Simulation summary

Ga-site Fe in wurtzite gallium arsenide (25% Fe) was studied in PBEsol, where its highest spin moment of any atom equals 2.661 μB. a (110)-oriented rocksalt rubidium hydride surface (Fm-3m) (4.2 Å film) was studied in HSE06@PBE, where its E_vac − E_CBM equals 0.79 eV. a (010)-oriented iron diantimonide surface (Pnnm) (9.8 Å film) was studied in WC, where its density of states within about 0.2 eV of the Fermi energy equals 0.797 states/eV per atom, its spin polarization around the Fermi energy equals -36.05 % and its highest spin moment of any atom equals 1.972 μB. Within PBE, a (100)-oriented Al1 As3 Ga2 surface (Imm2) (10.0 Å film) is found to have an IP of 5.04 eV. Within r²SCAN, rocksalt indium phosphide (Fm-3m) is found to have a calculated band-gap energy of 0.00 eV. In experiments on InP (zincblende, F-43m), the band gap is 1.29 eV (300 K). Within PET-OMat-S (machine-learned potential), Co6 Pd1 (C2/m) is found to have a formation energy per atom of 0.04 eV atom⁻¹. A film with its surfaces parallel to the (0001) planes of vanadium disilicide (about 8 Å thick) was studied in revPBE, where its density of states within about 0.2 eV of the Fermi energy equals 0.597 states/eV per atom, its spin polarization around the Fermi energy equals -9.63 % and its highest spin moment of any atom equals 0.973 μB. NaLiTaNbO6 (R3) was studied in SevenNet-0 (machine-learned potential), where its G_VRH equals 49.93 GPa, its modulus of elasticity (Hill average) equals 127.9 GPa, its elastic stiffness constant C11 equals 167.8 GPa, its elastic stiffness constant C12 equals 50.59 GPa, its elastic stiffness constant C13 equals 62.37 GPa and its elastic stiffness constant C33 equals 191.8 GPa. ScInAl2N4 (R-3m) was studied in PET-MAD-S 1.6+D3(BJ) (machine-learned potential), where its G_VRH equals 158.2 GPa, its modulus of elasticity (Hill average) equals 386.7 GPa, its elastic stiffness constant C11 equals 462.3 GPa, its elastic stiffness constant C12 equals 135.0 GPa, its elastic stiffness constant C13 equals 92.91 GPa and its elastic stiffness constant C33 equals 519.2 GPa. C-site N in diniobium carbide (P-3m1) (25% N) was studied in r²SCAN, where its density of states within about 0.4 eV of the Fermi energy equals 0.396 states/eV per atom. In3 N8 Sc3 Y2 (Pm) was studied in optB88-vdW, where its me* equals 0.22 m_0. Al2 As1 Sb1 (R3m) was studied in revTPSS (remark: doubtful), where its me* equals 0.31 m_0. wurtzite aluminum nitride was studied in r²SCAN, where its calculated smallest direct gap equals 4.936 eV. In experiments on it, the band gap is 6.2 eV (2H, 300 K). Within PET-MAD-S 1.6+D3(BJ) (machine-learned potential), a 2D slab of copper(I) iodide (P3m1) (2 layers) is found to have an energy of cleavage of 0.32 J/m2. Within LDA, a (0001)-oriented α-quartz silica surface (P3221) (5.5 Å film) is found to have an IP of 8.60 eV. Experiment gives SiO2 (amorphous) an ionisation energy of 9.4 eV. BiSbSeTe2 (P2/m) was studied in PET-OMAD-S+D3(BJ) (machine-learned potential), where its frequency of the lowest Γ-point optical mode (negative values denote imaginary frequencies) equals 47.79 cm^-1.